Computed values

compound  symmetry  case  method  remark  result
VSi₂  No. 180  Al replacing Si  r2SCAN  -  relaxation volume (243-site supercell) 3.1 Å³; distance from the defect atom to the nearest Si atom 2.49 Å; Bader charge of the Al defect atom 1.60 e
a-InGaZnO (In:Ga:Zn = 3:1:1)  -  O atom (bonded to 2 In, 1 Ga and 1 Zn; 3.10 Å from the defect) at interstitial H (charge -1; as H on metal; nearest metals Zn at 1.7 Å, In at 1.9 Å, Zn at 2.5 Å, Ga at 3.0 Å and In at 3.1 Å)  HSE06 on r2SCAN geometries  such values missed their lab check; a learned potential made the glass; usually not the lowest form at this charge  quadrupole coupling C_Q of ¹⁷O 2.26 MHz
interstitial Co in amorphous SiO₂  -  ensemble mean over amorphous models, lowest-energy site in each  HSE06 on r2SCAN geometries  not checked against measurements; a learned potential made the glass; charge or spin leaves the guest in some cells; an electronic state is unsure; inside a band  transition level above valence band (+3/+2) -0.85 eV
C  Fd-3m  interstitial Au  r2SCAN  the guest may have taken a host atom's site  Bader charge of the Au atom (defect charge +2) 0.63 e